Computed values

compound & symmetry & case & theory & remark & ΔE$_f$ [eV] \\
\hline
vanadium monoxide (VO) & P4/nmm & neutral vanadium vacancy (Vac$_{\mathrm{V}}$), 32-atom host supercell, O-rich regime & r2SCAN+D3(BJ)-ATM & doubtful: the cells may be in different spin or electronic states, so their differences needn't come from the stated change & -10.5 \\
Pt$_3$Sn$_2$S$_3$Se$_7$ & P3m1 & neutral Se vacancy (VSe) (site 4 of 7), supercell size: 45 atoms, reference: pure elements & HSE & doubtful: it includes the strain energy of another functional's geometry & 2.0 \\
CuPd$_2$La$_2$ & Immm & neutral La vacancy (VLa), supercell size: 40 atoms, reference: pure elements & HSE & doubtful: it includes the strain energy of another functional's geometry & 1.7 \\
AlAu & P4/nmm & neutral Au vacancy (VAu), 32-atom host supercell, Al-rich regime & HSE & doubtful: it includes the strain energy of another functional's geometry & 0.5 \\
LaNi2Si2 & P4/nmm & neutral Si-on-Ni antisite (4-fold site), 30-atom cell, from the pure elements & MACE-MPA-0 (machine-learned potential) & - & 0.5 \\
Bi$_3$Ga$_3$Y$_{10}$ & P$\bar{6}$2m & neutral Y vacancy (VY) (next to 2 Bi, 3 Ga and 10 Y), supercell size: 32 atoms, reference: pure elements & HSE & doubtful: it includes the strain energy of another functional's geometry & 3.5 \\
MnFrF$_3$ & Pm$\bar{3}$m & neutral F vacancy (VF), supercell size: 30 atoms, reference: pure elements & HSE & doubtful: it includes the strain energy of another functional's geometry & 6.1 \\
Al$_3$CuLa$_2$ & P6$_3$/mmc & neutral Cu vacancy (VCu), supercell size: 36 atoms, reference: pure elements & r2SCAN+SOC & doubtful: it includes the strain energy of another functional's geometry & 1.6 \\
CuH$_3$NCl & I2$_1$3 & neutral Cl vacancy (VCl), supercell size: 48 atoms, reference: pure elements & r²SCAN & - & 4.1 \\
Mg2Pb2S3Se & Pm & neutral Cu interstitial, 32-atom cell, from the pure elements & r²SCAN & - & 2.0 \\
CaPdCuGa & R3m & neutral Pd vacancy, 32-atom cell, from the pure elements & HSE & doubtful: it includes the strain energy of another functional's geometry & 1.7 \\
PtRhCa$_6$ & P$\bar{3}$1c & neutral Pt vacancy (VPt), supercell size: 32 atoms, reference: pure elements & MS-PBEl & doubtful: it includes the strain energy of another functional's geometry & 1.7 \\
Al$_5$ScN$_6$ & P$\bar{4}$m2 & neutral N vacancy (VN) (site 2 of 3), supercell size: 48 atoms, reference: pure elements & r²SCAN & - & 6.1 \\
Pt$_5$S$_4$Se$_6$ & P$\bar{3}$m1 & neutral Se antisite on the Pt site (SePt) (site 1 of 3), supercell size: 45 atoms, reference: pure elements & r2SCAN+D3(BJ) & - & 1.9 \\
SnCu$_4$Sb & F$\bar{4}$3m & neutral Sn antisite on the Sb site (SnSb), supercell size: 24 atoms, reference: pure elements & TPSS & doubtful: it includes the strain energy of another functional's geometry & -0.3 \\
Sn$_3$Ge$_8$Si & Pmm2 & neutral Sn vacancy (VSn) (next to 4 Ge), supercell size: 24 atoms, reference: pure elements & HSE & doubtful: it includes the strain energy of another functional's geometry & 2.9 \\
Ti$_3$Te$_2$ & I4/mmm & neutral Te antisite on the Ti site (TeTi) (9-fold site), 45-atom host supercell, Ti-rich regime & r2SCAN+D3(BJ) & - & 2.1 \\
Ge7Si & Pm & neutral Ge vacancy (site 4 of 7), 32-atom cell, Si-rich & DFT-LDA & doubtful: it includes the strain energy of another functional's geometry & 2.6 \\
RuWHfC & P$\bar{6}$m2 & neutral C vacancy (VC), supercell size: 32 atoms, reference: pure elements & vdW-DF-C09 & doubtful: it includes the strain energy of another functional's geometry & 2.1 \\
MnCaSrO$_4$ & I4mm & neutral Ca antisite on the Mn site (CaMn), supercell size: 28 atoms, reference: pure elements & r²SCAN & - & 4.2 \\
Ir$_2$MnHf$_3$ & P4/mmm & neutral Mn vacancy (VMn), supercell size: 24 atoms, reference: pure elements & r²SCAN & - & 1.1 \\
CuPdV$_2$ & P4/mmm & neutral Pd antisite on the vanadium site (Pd$_{\mathrm{V}}$), supercell size: 32 atoms, reference: pure elements & HSE & doubtful: it includes the strain energy of another functional's geometry & -0.3 \\
Sn$_2$GeSi & I$\bar{4}$2d & neutral Si antisite on the Ge site (SiGe), supercell size: 32 atoms, reference: pure elements & DFT-LDA & doubtful: it includes the strain energy of another functional's geometry & 0.3 \\
AuZr$_3$C & Cmcm & neutral Au antisite on the Zr site (AuZr) (14-fold site), supercell size: 30 atoms, reference: pure elements & PET-MAD-S 1.6 (machine-learned potential) & - & 2.0 \\
NiSc$_7$Cl$_{12}$ & R$\bar{3}$ & neutral native Sc interstitial (Sc$_{\mathrm{i}}$), supercell size: 40 atoms, reference: pure elements & GGA-PBEsol & doubtful & 0.7 \\
Al$_2$HgSeTe$_3$ & P1 & neutral Al vacancy (VAl) (site 1 of 2), supercell size: 35 atoms, reference: pure elements & HSE & - & 3.1 \\
GaIn$_6$PAs$_6$ & R3m & neutral O at an interstitial site (O$_{\mathrm{i}}$), supercell size: 42 atoms, reference: pure elements & r2SCAN+D3(BJ) & doubtful: it includes the strain energy of another functional's geometry & -0.9 \\
BaGe$_3$ & I4/mmm & neutral N at an interstitial site (N$_{\mathrm{i}}$), supercell size: 32 atoms, reference: pure elements & r²SCAN & - & 0.5 \\
Zn$_7$S$_4$Se$_3$ & Cm & neutral S vacancy (VS) (site 4 of 4), supercell size: 28 atoms, reference: pure elements & GGA-PBEsol & - & 3.7 \\
HgCdSSe & Pmn2$_1$ & neutral Hg antisite on the Cd site (HgCd), supercell size: 32 atoms, reference: pure elements & r²SCAN & - & 1.1 \\
AlB2-type NbB2 & P6/mmm & neutral B vacancy, 24-atom cell, Nb-rich & optB88-vdW & doubtful: it includes the strain energy of another functional's geometry & -0.8 \\
SnSi$_3$C$_2$Ge$_2$ & Pm & neutral Si vacancy (VSi) (site 5 of 6), supercell size: 32 atoms, reference: pure elements & BEEF-vdW & doubtful: it includes the strain energy of another functional's geometry & 2.1 \\